Calculated properties

hexagonal nickel monosulfide | DFT (r2SCAN) | theoretical E<sub>g</sub> (direct) 0.99 eV
Ni1 O7 P2 (space group P2<sub>1</sub>) | hybrid DFT (HSE06) | clamped-ion dielectric permittivity ε(∞) 5.08 | refr. index 2.25 | linear birefringence 0.432 | electronic zero-frequency reflectivity R(0) 0.148 | electronic polarisability 15.6 Å³ per formula unit
O6 Sc3 Y1 (space group P2<sub>1</sub>/m), 600 K | DFT (r2SCAN) | κ<sub>L</sub> 3.7 W/(m K) | lattice thermal conductivity without isotope scattering 3.7 W/(m K) | phonon thermal conductivity for a grain size of 100 nm 3.3 W/(m K) | lattice contribution to the thermal diffusivity 1.1 mm²/s | volumetric heat capacity at constant volume 3.36 MJ/(m³ K) | heat-capacity-weighted anharmonic linewidth (% of frequency) 4.0
NiF<sub>3</sub> (nickel trifluoride) (space group R-3), 600 K | r²SCAN+U | phonon frequency below which 50% of the heat is carried 74 cm-1 | phonon frequency below which 90% of the heat is carried 136 cm-1
double perovskite Ca<sub>2</sub>CrSbO<sub>6</sub>, 300 K | r²SCAN+U | κ<sub>L</sub> 8.2 W/(m K) | lattice thermal conductivity without isotope scattering 8.2 W/(m K) | phonon thermal conductivity for a grain size of 100 nm 5.3 W/(m K) | lattice contribution to the thermal diffusivity 2.9 mm²/s | volumetric heat capacity at constant volume 2.77 MJ/(m³ K) | heat-capacity-weighted anharmonic linewidth (% of frequency) 1.5
Ag1 Cr1 Se4 Sn1 (space group Imma) | DFT (r2SCAN) | root-mean-square displacement of Ag along one axis at 298 K 0.129 Å | root-mean-square displacement of Cr along one axis at 298 K 0.090 Å | root-mean-square displacement of Sn along one axis at 298 K 0.103 Å | root-mean-square displacement of Se along one axis at 298 K 0.096 Å
Bi1 Cu1 S4 Sn1 (space group Imma), n-type carriers | HSE06+SOC | Seebeck coefficient α for a doping density of 1e+18/cm³ at 900 K -123 μV K⁻¹ | Seebeck coefficient α for a doping density of 1e+19/cm³ at 900 K -160 μV K⁻¹ | Seebeck coefficient α for a doping density of 1e+20/cm³ at 900 K -148 μV K⁻¹
C4 F6 Mo1 O4 (space group P-1) | r²SCAN+U+rVV10 (remark: without LO-TO splitting) | maximum zone-center phonon frequency (no LO-TO splitting) 1651 cm-1